Computed values

The 193Ir Mössbauer effect in Ra₃Ir₂H₁₂ in P-3m1 was studied in r²SCAN, where its QS(Ir) equals -0.25 mm/s, its electric field gradient Vzz at Ir equals -1.61 ×10²¹ V/m² and its asymmetry parameter of the electric field gradient at Ir equals 0.00. Within r²SCAN, the 197Au Mössbauer effect in AuTaS₂ in P-6m2 is found to have a QS(Au) of -4.17 mm/s, an electric field gradient Vzz at Au of -39.3 ×10²¹ V/m² and an asymmetry parameter of the electric field gradient at Au of 0.00. The 193Ir Mössbauer effect in Nb₂IrB₂ in Immm was studied in r²SCAN, where its QS(Ir) equals 1.53 mm/s, its electric field gradient Vzz at Ir equals 9.79 ×10²¹ V/m² and its asymmetry parameter of the electric field gradient at Ir equals 0.27. The 193Ir Mössbauer effect in Y₃Ir₂Si₄ in C2/m was studied in r²SCAN, where its QS(Ir) equals 3.95 mm/s, its electric field gradient Vzz at Ir equals 23.0 ×10²¹ V/m² and its asymmetry parameter of the electric field gradient at Ir equals 0.85. The 197Au Mössbauer spectrum of CsAuBr4 in C2/c was studied in r²SCAN+rVV10, where its QS(Au) equals 0.50 mm/s, its electric field gradient Vzz at Au equals 4.47 ×10²¹ V/m² and its asymmetry parameter of the electric field gradient at Au equals 0.56. The 193Ir Mössbauer effect in FeIr₂Cu in C2/m was studied in r²SCAN, where its QS(Ir) equals 0.75 mm/s, its electric field gradient Vzz at Ir equals 4.67 ×10²¹ V/m² and its asymmetry parameter of the electric field gradient at Ir equals 0.52. Within r²SCAN+rVV10, the 197Au Mössbauer effect in Y₆Rh₂AuTe₃ in C2/m is found to have a QS(Au) of 1.59 mm/s, an electric field gradient Vzz at Au of 15.0 ×10²¹ V/m² and an asymmetry parameter of the electric field gradient at Au of 0.03. The 197Au Mössbauer effect in VAuGa in P4/nmm was studied in r²SCAN, where its QS(Au) equals -1.19 mm/s, its electric field gradient Vzz at Au equals -11.2 ×10²¹ V/m² and its asymmetry parameter of the electric field gradient at Au equals 0.00. Within r²SCAN, the 197Au Mössbauer effect in YPd₂Au₄ in I4/mmm is found to have a QS(Au) of 2.35 mm/s, an electric field gradient Vzz at Au of 20.3 ×10²¹ V/m² and an asymmetry parameter of the electric field gradient at Au of 0.76. The 197Au Mössbauer effect in Ba₈PdPtAu₂ in P2/m was studied in r²SCAN, where its QS(Au) equals 1.00 mm/s, its electric field gradient Vzz at Au equals 8.85 ×10²¹ V/m² and its asymmetry parameter of the electric field gradient at Au equals 0.62. Within r²SCAN, the 193Ir Mössbauer effect in Sc₃Ir₂In₃ in P-62m is found to have a QS(Ir) of 2.64 mm/s, an electric field gradient Vzz at Ir of 17.1 ×10²¹ V/m² and an asymmetry parameter of the electric field gradient at Ir of 0.00. Within r²SCAN, the 193Ir Mössbauer effect in Nb₂RhIr in P4/mmm is found to have a QS(Ir) of 0.94 mm/s, an electric field gradient Vzz at Ir of 6.08 ×10²¹ V/m² and an asymmetry parameter of the electric field gradient at Ir of 0.00. The 193Ir Mössbauer effect in Ce₂Ir₃Be in R-3m was studied in r²SCAN, where its QS(Ir) equals 6.65 mm/s, its electric field gradient Vzz at Ir equals 41.9 ×10²¹ V/m² and its asymmetry parameter of the electric field gradient at Ir equals 0.43. The 197Au Mössbauer spectrum of Sc8Ni2Au in C2/m was studied in r²SCAN, where its QS(Au) equals -2.53 mm/s, its electric field gradient Vzz at Au equals -22.6 ×10²¹ V/m² and its asymmetry parameter of the electric field gradient at Au equals 0.59. Within r²SCAN, the 193Ir Mössbauer effect in Gd₂IrPb in P4/mmm is found to have a QS(Ir) of 0.75 mm/s, an electric field gradient Vzz at Ir of 4.88 ×10²¹ V/m² and an asymmetry parameter of the electric field gradient at Ir of 0.00. The 197Au Mössbauer effect in Sr₂AuSn₃ in Cm was studied in r²SCAN, where its QS(Au) equals -0.78 mm/s, its electric field gradient Vzz at Au equals -7.13 ×10²¹ V/m² and its asymmetry parameter of the electric field gradient at Au equals 0.40.